wurtzite gallium nitride, Naᵢ center, in the q = +1 charge state
functional: r2SCAN meta-GGA
Na-N bond length (3 nearest N atoms): 2.13 Å
longitudinal force constant ΦL(Na–N) for the 3 N atoms nearest to Na: 5.8 eV/Å²
Na-Ga bond length (3 nearest Ga atoms): 2.28 Å
longitudinal force constant ΦL(Na–Ga) for the 3 Ga atoms nearest to Na: 7.5 eV/Å²
Na–N distance (4th to 6th nearest N atoms): 2.40 Å
Na–N stretching force constant for the 4th to 6th nearest N atoms: 1.1 eV/Å²